Simulation summary

CCCC adsorbed on Mo(321) / rev-vdW-DF2 (remark: this method missed its lab check) / formation energy w.r.t. CH4(g) + H2(g) 4.35 eV
amorphous InGaZnO4 of low density (4.75 g/cm³), In atom (neighbours O at 2.07, 2.08, 2.12, 2.17 and 2.22 Å; nearest metal Ga at 2.84 Å; 5.06 Å from the defect) at an O vacancy (charge +1; the missing O was bonded to 1 In and 2 Ga; nearest metals In at 1.7 Å, Ga at 1.8 Å, Ga at 2.3 Å, Ga at 3.2 Å and Ga at 3.6 Å) / HSE06 on r2SCAN geometries (remark: not checked against measurements; a learned potential made the glass; this method's Ga and In couplings were 30 to 70% too small in two measured radicals; the isotropic part lacks core polarization; this form is never the stable one in HSE06) / isotropic hyperfine constant A_iso of ¹¹⁵In 273 MHz / smallest-magnitude eigenvalue of the In-115 hyperfine matrix 267 MHz / middle eigenvalue of the In-115 hyperfine matrix (ordered by magnitude) 267 MHz / A_max(¹¹⁵In) (hyperfine principal value of largest magnitude) 287 MHz
monoclinic Ga2O3, As on the O site, O site surrounded by 3 Ga atoms averaging 1.91 Å away, m_tot(q = +3) = 0 μB, m_tot(q = +2) = 1 μB, q = +3 not in its ground-state configuration / DD-r2SCAN (remark: it has rearranged away from the named sites; a lower electronic state was found; one charge is never the lowest (negative U); the host also self-traps holes; such values missed their lab check) / luminescence band width at 0 K for capture of a hole by the defect with charge +2 0.43 eV
amorphous multicomponent oxide with In, Ga and Zn cations in a mole ratio of 1:1:2, O atom (bonded to 1 In, 1 Ga and 2 Zn at 1.86 to 2.13 Å), melt-quench model no. 4, without defects / HSE06 on r2SCAN geometries (remark: such values missed their lab check; a learned potential made the glass) / ¹⁷O NMR quadrupolar coupling parameter C_Q 3.81 MHz
4H-SiC, Sr on the C site, Wyckoff site 2a, coordination number 4 with Si ligands, mean distance 1.89 Å, optimal growth conditions for this dopant, elemental-referenced chemical potentials -0.88 eV (Sr) and -0.41 eV (C) / r2SCAN with HSE06 band edges (remark: not converged with the cell's size; an unsure finite-size correction; not checked against measurements) / formation energy E_f of the defect with charge +6 for a Fermi level at the top of the valence band 6.17 eV / formation energy E_f of the defect with charge +4 for a Fermi level at the top of the valence band 5.92 eV / formation energy E_f of the defect with charge +3 for a Fermi level at the top of the valence band 6.53 eV / defect formation energy E^f for a mid-gap Fermi level 11.23 eV
θ-TaN(0001), with a full layer of NH in the places of the next N / r2SCAN ΔSCF on r2SCAN+rVV10 geometries (remark: its lab check passed, but had no case like this; an idealized termination) / nitrogen 1s photoemission binding energy E_b of the bulk interior line, on a Fermi-referenced scale anchored to one measured line 397.90 eV
Ir-rich antiphase domain boundary on (1 1 1), displacement 1/2[1 -1 1], in CsCl-type IrAl / DFT-r2SCAN / largest interstitial void radius (void center to nearest nucleus) 1.77 angstrom
reaction 2 MoOCl4(g) + 14/3 SiH3Cl(g) → MoSi2(s) + MoO2Cl2(g) + 8/3 SiCl4(g) + 7 H2(g) / ωB97M(2) with measured sublimation enthalpies and rev-vdW-DF2's formation energy of the solid (remark: the same calculation in ωB97M-V missed its lab check) / Δ_rH(298 K) -7.29 eV